D03-ordered triiron aluminide(110) surface, 8.0 Å thin film by LDA (remark: doubtful: it includes the strain energy of another functional's geometry) -> specific surface energy 2.9 J m⁻²
SiC in P63/mmc, (10-10) surface, 12.4 Å film by PBE (remark: doubtful: it includes the strain energy of another functional's geometry) -> specific surface energy 3.0 J m⁻²; vs observed: SiC (phase not stated): mean surface energy = 2.8 J/m² (ceramic)
VTiSi4(110) surface in No. 22, 6.1 Å thin film by LDA (remark: doubtful: it includes the strain energy of another functional's geometry) -> specific surface energy 2.7 J m⁻²
Sn3SeTe2(11-20) surface in No. 164, 4.5 Å thin film by r2SCAN (remark: doubtful: it includes the strain energy of another functional's geometry) -> specific surface energy 0.2 J m⁻²
AlMn3(110) surface in No. 225, 6.1 Å thin film by PBE (remark: not the ground state; doubtful: the reference from which the result counts may be unsound) -> specific surface energy 1.8 J m⁻²
NbTaC2(110) surface in No. 123, 4.4 Å thin film by MACE-MPA-0 (machine-learned potential) -> specific surface energy 1.9 J m⁻²
AlGa3As4(11-20) surface in No. 156, 4.0 Å thin film by PET-OMat-S (machine-learned potential) -> specific surface energy 0.5 J m⁻²
TaNbN2 in Imm2, (100) surface, 5.9 Å film by PBEsol -> specific surface energy 3.3 J m⁻²
Co2FeAl in P4/mmm, (110) surface, 4.0 Å film by EAM (force field) -> specific surface energy 1.7 J m⁻²
CdZnNF in P3m1, (11-20) surface, 6.8 Å film by PBE (remark: doubtful: it includes the strain energy of another functional's geometry) -> specific surface energy 0.5 J m⁻²
In2SrP2(11-20) surface in No. 194, 6.1 Å thin film by PBEsol -> specific surface energy 0.9 J m⁻²
AlN in F-43m, (110) surface, 7.7 Å film by r²SCAN+rVV10 (remark: doubtful: it includes the strain energy of another functional's geometry) -> specific surface energy 2.7 J m⁻²